A Ta vacancy (Vac_{Ta}) in TaVO5 (space group No. 14) (Wyckoff position 4e at (0.44, 0.75, 0.8)) was studied in r2SCAN with HSE06 band edges (remark: further charges may be stable), where its unpaired electrons (charge +3) equals 2, its unpaired electrons (charge -1) equals 2 and its unpaired electrons (charge -5) equals 0.00.